First-principles data

We ran r2SCAN with half a core hole on an O atom (neighbours Ga at 1.83 Å (which has 4 O), Zn at 1.90 Å (4 O), In at 2.13 Å (5 O)) in amorphous phase of In-Ga-Zn-O with 1:2:1 cation stoichiometry (pristine, quenched model 6, 1 eV broadening, energies calibrated against the measured ZnO peak) (remark: such values missed their lab check; a learned potential made the glass) and found that its photon energy at which the O K-edge absorption cross section first reaches 0.25 Mb is 531.83 eV, its centroid energy of the O K-edge absorption spectrum between 528 and 548 eV is 539.08 eV and its O K-edge absorption peak energy (single peak) is 537.6 eV.
We ran r2SCAN with half a core hole on an O atom (neighbours Ga at 1.93 Å (which has 5 O), Zn at 2.09 Å (4 O), Zn at 2.09 Å (4 O), In at 2.17 Å (6 O)) in amorphous InGaZnO4 of low density (4.75 g/cm³) (defect-free, quenched sample 7, 1 eV broadening, energy scale calibrated to ZnO's measured peak) (remark: such values missed their lab check; a learned potential made the glass) and found that its photon energy at which the O K-edge absorption cross section first reaches 0.25 Mb is 531.86 eV, its centroid energy of the O K-edge absorption spectrum between 528 and 548 eV is 538.84 eV, its E_peak (O K-edge XAS, peak 1 of 2) is 535.1 eV and its absorption peak position E_peak at the O K edge (peak 2 of 2) is 538.4 eV.
We ran r2SCAN with a full core hole on an O atom (neighbours Ga at 1.85 Å (which has 4 O), Zn at 1.93 Å (4 O), Zn at 1.94 Å (4 O)) in a-GaZnO (Ga:Zn = 1:2) (pristine, quenched model 7, 1 eV broadening, energies calibrated against the measured ZnO peak) (remark: such values missed their lab check; a learned potential made the glass) and found that its photon energy at which the O K-edge absorption cross section first reaches 0.25 Mb is 532.14 eV, its centroid energy of the O K-edge absorption spectrum between 528 and 548 eV is 538.44 eV, its E_peak (O K-edge XAS, peak 1 of 2) is 535.0 eV and its absorption peak position E_peak at the O K edge (peak 2 of 2) is 542.3 eV.
When an O atom (neighbours Ga at 1.88 Å (which has 5 O), In at 2.08 Å (5 O), In at 2.10 Å (6 O)) in amorphous In-Ga-Zn oxide (In:Ga:Zn = 3:2:1) (defect-free, quenched sample 8, 1 eV broadening, energy scale calibrated to ZnO's measured peak) is calculated with r2SCAN with half a core hole (remark: such values missed their lab check; a learned potential made the glass), the photon energy at which the O K-edge absorption cross section first reaches 0.25 Mb is 531.54 eV, the centroid energy of the O K-edge absorption spectrum between 528 and 548 eV is 538.87 eV, the E_peak (O K-edge XAS, peak 1 of 4) is 533.3 eV, the absorption peak position E_peak at the O K edge (peak 2 of 4) is 535.7 eV, the E_peak (O K-edge absorption, peak 3 of 4) is 537.6 eV and the location of the 4th of 4 maxima in the O K-edge absorption cross-section is 540.5 eV.
We ran r2SCAN with a full core hole on the O atom (of those within 4 Å) whose 1s level changes most at an O vacancy (charge 0) in a-InZnO (In:Zn = 1:2) (remark: such values missed their lab check; a learned potential made the glass; some sites may ionize in a larger cell; some sites aren't minima in HSE06; some sites include a lasting rearrangement of the glass) and found that its photon energy at which the O K-edge absorption cross-section rises to 0.25 Mb (mean of 26 sites, 1 eV broadening, calibrated on the experimental ZnO peak) is 531.48 eV, its O K-edge onset (σ = 0.25 Mb, 1 eV broadening, calibrated to expt. ZnO peak, min. of 26 sites) is 530.90 eV, its maximum O K-edge absorption onset over 26 sites (cross-section threshold 0.25 Mb, 1 eV broadening, calibrated to the measured ZnO peak) is 532.15 eV, its 1σ width of the distribution of O K-edge absorption onset energies over 26 sites is 0.35 eV, its mean O K-edge absorption threshold energy over the 8 sites coordinated to 2 In and 2 Zn (defined at 0.25 Mb, 1 eV broadening, energy axis calibrated on the measured ZnO peak) is 531.28 eV and its mean O K-edge absorption threshold energy over the 3 sites coordinated to 1 In and 2 Zn (defined at 0.25 Mb, 1 eV broadening, energy axis calibrated on the measured ZnO peak) is 531.32 eV.
When an O atom (neighbours Ga at 1.84 Å (which has 4 O), Ga at 1.87 Å (4 O), Zn at 2.06 Å (2 O); 3.32 Å from the defect) at an O vacancy (charge 0; the missing O was bonded to 2 Ga and 2 Zn; nearest metals Zn at 1.6 Å, Zn at 1.6 Å, Ga at 1.9 Å, Ga at 2.5 Å and Ga at 3.5 Å) in amorphous Ga-Zn oxide (Ga:Zn = 2:1) (1 eV broadening, energy scale calibrated to ZnO's measured peak) is calculated with LAK with a full core hole on r2SCAN geometries (remark: such values missed their lab check; a learned potential made the glass), the photon energy at which the O K-edge absorption cross section first reaches 0.25 Mb is 532.32 eV, the centroid energy of the O K-edge absorption spectrum between 528 and 548 eV is 538.51 eV, the E_peak (O K-edge XAS, peak 1 of 3) is 533.7 eV, the absorption peak position E_peak at the O K edge (peak 2 of 3) is 537.0 eV and the E_peak (O K-edge absorption, peak 3 of 3) is 544.7 eV.
We ran r2SCAN with a full core hole on an O atom (neighbours Ga at 1.84 Å (which has 4 O), Ga at 1.88 Å (5 O), In at 2.17 Å (5 O)) in amorphous In-Ga-Zn oxide (In:Ga:Zn = 1:3:2) (defect-free, quenched sample 7, 1 eV broadening, energy scale calibrated to ZnO's measured peak) (remark: such values missed their lab check; a learned potential made the glass) and found that its photon energy at which the O K-edge absorption cross section first reaches 0.25 Mb is 532.41 eV, its centroid energy of the O K-edge absorption spectrum between 528 and 548 eV is 538.67 eV, its E_peak (O K-edge XAS, peak 1 of 3) is 535.2 eV, its absorption peak position E_peak at the O K edge (peak 2 of 3) is 538.5 eV and its E_peak (O K-edge absorption, peak 3 of 3) is 540.8 eV.
When an O atom (neighbours In at 2.01 Å (which has 4 O), In at 2.07 Å (6 O), In at 2.10 Å (6 O)) in amorphous In-Zn oxide (In:Zn = 1:1) (defect-free, quenched sample 7, 1 eV broadening, energy scale calibrated to ZnO's measured peak) is calculated with r2SCAN with a full core hole (remark: such values missed their lab check; a learned potential made the glass), the photon energy at which the O K-edge absorption cross section first reaches 0.25 Mb is 531.36 eV, the centroid energy of the O K-edge absorption spectrum between 528 and 548 eV is 538.24 eV, the E_peak (O K-edge XAS, peak 1 of 4) is 533.7 eV, the absorption peak position E_peak at the O K edge (peak 2 of 4) is 537.0 eV, the E_peak (O K-edge absorption, peak 3 of 4) is 538.9 eV and the location of the 4th of 4 maxima in the O K-edge absorption cross-section is 544.3 eV.
We ran r2SCAN with a full core hole on an O atom (neighbours Ga at 1.91 Å (which has 4 O), Ga at 1.92 Å (5 O), In at 2.18 Å (6 O); 3.41 Å from the defect) at an O vacancy (charge +2; the missing O was bonded to 4 In; nearest metals In at 2.0 Å, In at 2.2 Å, In at 2.5 Å, Ga at 3.2 Å and In at 3.5 Å) in a-InGaO (In:Ga = 1:2) (broadened by 1 eV, energy scale aligned to the experimental peak of ZnO) (remark: such values missed their lab check; a learned potential made the glass; includes a lasting rearrangement of the glass) and found that its photon energy at which the O K-edge absorption cross section first reaches 0.25 Mb is 532.50 eV, its centroid energy of the O K-edge absorption spectrum between 528 and 548 eV is 538.16 eV, its E_peak (O K-edge XAS, peak 1 of 2) is 534.0 eV and its absorption peak position E_peak at the O K edge (peak 2 of 2) is 543.8 eV.
When an O atom (neighbours In at 2.09 Å (which has 5 O), In at 2.10 Å (6 O), In at 2.13 Å (5 O)) in amorphous In-Zn oxide (In:Zn = 5:1) (defect-free, quenched sample 6, 1 eV broadening, energy scale calibrated to ZnO's measured peak) is calculated with r2SCAN with a full core hole (remark: such values missed their lab check; a learned potential made the glass), the photon energy at which the O K-edge absorption cross section first reaches 0.25 Mb is 531.30 eV, the centroid energy of the O K-edge absorption spectrum between 528 and 548 eV is 538.20 eV, the E_peak (O K-edge XAS, peak 1 of 3) is 533.0 eV, the absorption peak position E_peak at the O K edge (peak 2 of 3) is 537.1 eV and the E_peak (O K-edge absorption, peak 3 of 3) is 540.1 eV.
When an O atom (neighbours Ga at 1.86 Å (which has 4 O), Ga at 1.93 Å (4 O), Ga at 1.94 Å (4 O); 2.1 Å from the defect) at an O vacancy (charge +2; the missing O was bonded to 3 Ga; nearest metals Ga at 2.0 Å, Ga at 2.2 Å, Ga at 2.3 Å, Ga at 3.2 Å and Ga at 3.9 Å) in amorphous In-Ga oxide (In:Ga = 1:5) (1 eV broadening, energy scale calibrated to ZnO's measured peak) is calculated with r2SCAN with half a core hole (remark: such values missed their lab check; a learned potential made the glass), the photon energy at which the O K-edge absorption cross section first reaches 0.25 Mb is 532.66 eV, the centroid energy of the O K-edge absorption spectrum between 528 and 548 eV is 539.11 eV, the E_peak (O K-edge XAS, peak 1 of 2) is 535.5 eV and the absorption peak position E_peak at the O K edge (peak 2 of 2) is 545.7 eV.
We ran r2SCAN with a full core hole on an O atom (neighbours Ga at 1.83 Å (which has 4 O), Zn at 1.92 Å (4 O), Zn at 2.00 Å (3 O); 3.23 Å from the defect) at an O vacancy (charge 0; the missing O was bonded to 4 Zn; nearest metals Zn at 1.8 Å, Zn at 1.8 Å, Zn at 1.9 Å, Zn at 3.0 Å and Ga at 3.3 Å) in a-GaZnO (Ga:Zn = 1:1) (broadened by 1 eV, energy scale aligned to the experimental peak of ZnO) (remark: such values missed their lab check; a learned potential made the glass) and found that its photon energy at which the O K-edge absorption cross section first reaches 0.25 Mb is 531.70 eV, its centroid energy of the O K-edge absorption spectrum between 528 and 548 eV is 538.77 eV, its E_peak (O K-edge XAS, peak 1 of 4) is 533.3 eV, its absorption peak position E_peak at the O K edge (peak 2 of 4) is 535.0 eV, its E_peak (O K-edge absorption, peak 3 of 4) is 538.1 eV and its location of the 4th of 4 maxima in the O K-edge absorption cross-section is 545.4 eV.
We ran r2SCAN with a full core hole on an O atom (neighbours Ga at 1.92 Å (which has 5 O), Zn at 2.07 Å (4 O), In at 2.14 Å (5 O), Zn at 2.22 Å (5 O)) in amorphous phase of In-Ga-Zn-O with 3:1:2 cation stoichiometry (pristine, quenched model 6, 1 eV broadening, energies calibrated against the measured ZnO peak) (remark: such values missed their lab check; a learned potential made the glass) and found that its photon energy at which the O K-edge absorption cross section first reaches 0.25 Mb is 531.93 eV, its centroid energy of the O K-edge absorption spectrum between 528 and 548 eV is 538.18 eV, its E_peak (O K-edge XAS, peak 1 of 3) is 535.1 eV, its absorption peak position E_peak at the O K edge (peak 2 of 3) is 539.8 eV and its E_peak (O K-edge absorption, peak 3 of 3) is 546.2 eV.
When the O atom (of those within 4 Å) whose 1s level changes most at an O vacancy (charge +2) in amorphous phase of In-Ga-Zn-O with 5:1:3 cation stoichiometry is calculated with r2SCAN with a full core hole (remark: such values missed their lab check; a learned potential made the glass; some sites aren't minima in HSE06; some sites include a lasting rearrangement of the glass), the photon energy at which the O K-edge absorption cross-section rises to 0.25 Mb (mean of 27 sites, 1 eV broadening, calibrated on the experimental ZnO peak) is 531.56 eV, the O K-edge onset (σ = 0.25 Mb, 1 eV broadening, calibrated to expt. ZnO peak, min. of 27 sites) is 530.99 eV, the maximum O K-edge absorption onset over 27 sites (cross-section threshold 0.25 Mb, 1 eV broadening, calibrated to the measured ZnO peak) is 532.24 eV, the 1σ width of the distribution of O K-edge absorption onset energies over 27 sites is 0.36 eV, the mean O K-edge absorption threshold energy over the 6 sites coordinated to 2 In and 2 Zn (defined at 0.25 Mb, 1 eV broadening, energy axis calibrated on the measured ZnO peak) is 531.32 eV and the mean O K-edge absorption threshold energy over the 5 sites coordinated to 3 In and 1 Zn (defined at 0.25 Mb, 1 eV broadening, energy axis calibrated on the measured ZnO peak) is 531.60 eV.
We ran LAK with a full core hole on r2SCAN geometries on an O atom (neighbours Ga at 1.86 Å (which has 4 O), Ga at 1.96 Å (3 O), In at 2.14 Å (6 O); 2.28 Å from the defect) at an O vacancy (charge 0; the missing O was bonded to 3 Ga; nearest metals Ga at 1.2 Å, Ga at 1.7 Å, Ga at 3.0 Å, Zn at 3.1 Å and Ga at 3.5 Å) in amorphous phase of In-Ga-Zn-O with 1:4:1 cation stoichiometry (broadened by 1 eV, energy scale aligned to the experimental peak of ZnO) (remark: such values missed their lab check; a learned potential made the glass) and found that its photon energy at which the O K-edge absorption cross section first reaches 0.25 Mb is 532.33 eV, its centroid energy of the O K-edge absorption spectrum between 528 and 548 eV is 538.50 eV, its E_peak (O K-edge XAS, peak 1 of 3) is 533.9 eV, its absorption peak position E_peak at the O K edge (peak 2 of 3) is 538.5 eV and its E_peak (O K-edge absorption, peak 3 of 3) is 545.7 eV.
When an O atom (neighbours Ga at 1.82 Å (which has 4 O), Zn at 1.91 Å (4 O), Ga at 1.92 Å (5 O)) in a-GaZnO (Ga:Zn = 5:1) (pristine, quenched model 4, 1 eV broadening, energies calibrated against the measured ZnO peak) is calculated with r2SCAN with half a core hole (remark: such values missed their lab check; a learned potential made the glass), the photon energy at which the O K-edge absorption cross section first reaches 0.25 Mb is 532.62 eV, the centroid energy of the O K-edge absorption spectrum between 528 and 548 eV is 539.59 eV, the E_peak (O K-edge XAS, peak 1 of 5) is 535.4 eV, the absorption peak position E_peak at the O K edge (peak 2 of 5) is 537.0 eV, the E_peak (O K-edge absorption, peak 3 of 5) is 539.5 eV and the location of the 4th of 5 maxima in the O K-edge absorption cross-section is 541.4 eV.